First-principles data

Task: estimate the DFT-PBEsol result for V3Te [I-42m].
Answer: lowest ω<sub>opt</sub>(Γ) (< 0 if imaginary) -66.27 cm⁻¹

As measured, unstrained BaZrO3 (Pm-3m) has an electronic permittivity of 4.
Task: estimate the DFT-PBEsol result for cubic barium zirconium oxide [Pm-3m] (-1% biaxial strain parallel to (110)).
Answer: lowest ω<sub>opt</sub>(Γ) (< 0 if imaginary) 82.05 cm⁻¹, direction-averaged optical dielectric constant 4.935 and isotropically averaged refractive index n(λ → ∞) 2.221

Q: What does MACE-MPA-0 (machine-learned potential) give for Ti<sub>2</sub>NbAl [P4/mmm]?
A: The lowest ω<sub>opt</sub>(Γ) (< 0 if imaginary) is 166.9 cm⁻¹.

Q: What does MACE-MPA-0 (machine-learned potential) give for Ti2V4MoWC4 [Cm]?
A: The lowest ω<sub>opt</sub>(Γ) (< 0 if imaginary) is 114.0 cm⁻¹.